Calculated properties

formula  symmetry  theory  formation energy [eV atom⁻¹]
Cr4C3  Pm-3m  r2SCAN  0.17
NaCa14B5N15  P4/m  r2SCAN  -1.21
Sr2TeF2  P-3m1  r2SCAN+rVV10  -3.28
Rb2TiO2(OH)2  C2/c  HSE06  -2.01